Formula, Space group, Case, Theory, Remark, Isotropic ¹⁹F hyperfine coupling constant [MHz], Anisotropic ¹⁹F hyperfine constant b (A∥ = a + 2b) [MHz]
hexagonal La2O3, -, "vacancy–F defect pair (V(La)–F(O)), charge -3, spin 1/2, on the O site with 4 La at a mean 2.39 Å, about Cs symmetry, nucleus: F with 3 La at 2.48 to 2.49 Å, part of the defect, 2.48 Å from the atom with the most spin", r2SCAN on HSE06 geometries, in a test radical the isotropic part was over 25% off the all-electron value, 27.2, 27.7
HfO4Zr, "Pc, #7", "Si–F defect pair (Si(Hf)–F(O)), polar orthorhombic phase, Hf and Zr in alternate (001) planes, charge 0, spin 1/2, on the O site with 2 Hf and 1 Zr at a mean 2.11 Å, about C1 symmetry, nucleus: F with 1 Hf at 2.07 Å and 1 Zr at 2.19 Å, part of the defect, 2.64 Å from the atom with the most spin", HSE06, this charge is never the stable one; in a test radical the isotropic part was over 25% off the all-electron value, 234, 28.2
sinoite (N2OSi2), -, "F–B defect pair (F(O)–B(Si)), charge -1, spin 1/2, about C1 symmetry, nucleus: F with 1 Si at 1.69 Å, part of the defect, 1.69 Å from the atom with the most spin", r2SCAN on HSE06 geometries, this charge is never the stable one; in a test radical the isotropic part was over 25% off the all-electron value, 646, 179